Calculations on a 2D sheet of zirconium selenide (ZrSe2) with PET-OMAD-S (machine-learned potential) (remark: without LO-TO splitting) yield a highest zone-center phonon of 256 cm-1.
With PET-OMAD-S (machine-learned potential), we obtain for gallium indium arsenide (Ga3InAs4) (space group P-43m) a formation energy of -0.27 eV/atom.